Calculated properties

cleavage of the Si–H bond in the SiH(SiH3)2–H cluster model of silicon by F⁻ in aqueous solution, 2 added explicit waters, c(etchant) = 1 mol/L, along the associative path / ωB97M-V/SMD//B3LYP-D4 (remark: this method missed its lab check; the change with temperature is unreliable) / ΔG‡(80 °C, largest rise from reactants or any earlier minimum): 118.5 kJ mol⁻¹ / common logarithm of the transition-state theory (TST) rate per bond per second in 1 molar etchant at 80 °C: -4.7